Calculated properties

monoclinic Pd$_6$CuAg$_3$Sb$_2$ (Cm) | r²SCAN (remark: doubtful: it includes the strain energy of another functional's geometry) | energy of mixing from Pd3Ag2Sb and Pd3Cu2Sb in the Cmmm structure: 14.12 meV/atom